DFT results

Within PET-OMat-S+D3(BJ) (machine-learned potential), InGa5Se6 [Cm] is found to have an arithmetic mean of the Voigt and Reuss shear moduli of 17.81 GPa, a Young's modulus (Voigt–Reuss–Hill average) of 44.70 GPa and a ν<sub>VRH</sub> of 0.255.

Pd2HgTe3 [P-3m1] was studied in PET-OMat-S (machine-learned potential), where its arithmetic mean of the Voigt and Reuss shear moduli equals 16.02 GPa, its Young's modulus (Voigt–Reuss–Hill average) equals 43.16 GPa, its single-crystal elastic constant C11 equals 82.49 GPa, its single-crystal elastic constant C12 equals 41.43 GPa, its single-crystal elastic constant C13 equals 35.41 GPa and its single-crystal elastic constant C33 equals 51.00 GPa.